Pt₃Pb₂Te₂ [R-3m]
functional: r²SCAN
E_f: -0.27 eV/atom

Ti₂IrO₆ [Pmma]
functional: r²SCAN
E_f: -2.50 eV/atom

Mg₄SnGe₁₁Se₂₄ [R3]
functional: r2SCAN+rVV10
E_f: -0.50 eV/atom

In₃GaSe₃ [Pnnm]
functional: r2SCAN+rVV10
E_f: -0.54 eV/atom

Ag₄AuRu₃(SO₄)₈ [P-1]
functional: r²SCAN
E_f: -1.10 eV/atom

Hf₈Zr₈Hg₈C₁₂O [P3m1], nonmagnetic calculation
functional: r²SCAN
E_f: -0.87 eV/atom

Mo3(P2O7)2 [P-1]
functional: r2SCAN+U
E_f: -2.28 eV/atom

Cs3AuO [Pnma]
functional: r²SCAN
E_f: -0.79 eV/atom

Ce2SbO2 [P-3m1]
functional: r²SCAN
E_f: -2.80 eV/atom

K₄H(OH)₃ [R3m]
functional: r²SCAN
E_f: -1.20 eV/atom

BaMg₂N₂ [P-3m1]
functional: r2SCAN+rVV10
E_f: -0.80 eV/atom

Fe6Ga2N [Fm-3m]
functional: r²SCAN
E_f: -0.07 eV/atom